DFT results

chalcopyrite cadmium silicon arsenide was studied in PET-OMAD-S+D3(BJ) (machine-learned potential), where its atomic volume equals 23.0 Å³ per atom.